Simulation summary

InP (indium(III) phosphide) (space group F-43m), periodically ordered alloy containing 1 B_In per 8 In lattice sites, neutral In7BP8 cell of symmetry F-43m, in tension along [111], other stresses relaxed
functional: r2SCAN
bond distance r_B–P (bond with the largest elongation, ε_tensile = 0%): 2.149 Å
bond distance r_B–P (bond with the largest elongation, ε_tensile = 1%): 2.171 Å
bond distance r_B–P (bond with the largest elongation, ε_tensile = 2.5%): 2.219 Å
bond distance r_B–P (bond with the largest elongation, ε_tensile = 3.8%): 2.278 Å
bond distance r_B–P (bond with the largest elongation, ε_tensile = 4.4%): 2.326 Å
bond distance r_B–P (bond with the largest elongation, ε_tensile = 5%): 2.414 Å